[HSE06] H_i defect in amorphous In-Sn oxide, cation ratio In:Sn = 5:1, structure 1, 155 atoms per cell, E_F = E_C, μ = ½E(H₂) (remark: a learned potential made the glass; not checked against measurements): min. E_f over sites (charge state +1) = -1.79 eV, lowest formation energy over sites at charge -1, considering only hydride configurations at -1 = 1.24 eV